DFT results

InSrBa, film, in (110) orientation,, about 14 Å thick, with La for the outermost Ba by HSE06 -> density of electronic states g(E) within roughly 0.2 eV on either side of the Fermi level 1.006 states/eV per atom
Pd₂ZrMg (Fm3̄m, no. 225) by HSE06 -> density of electronic states g(E) within roughly 0.2 eV on either side of the Fermi level 0.526 states/eV per atom, mean Fermi velocity ⟨v_F⟩ 6.281 10⁵ m/s
SnNiPd (P6̄2m, no. 189) by SG4 -> density of electronic states g(E) within roughly 0.2 eV on either side of the Fermi level 0.314 states/eV per atom
Nb₂SC MAX phase (112̄0) surface (P6₃/mmc, no. 194), 4.9 Å film by AM05 -> density of electronic states g(E) within roughly 0.2 eV on either side of the Fermi level 0.516 states/eV per atom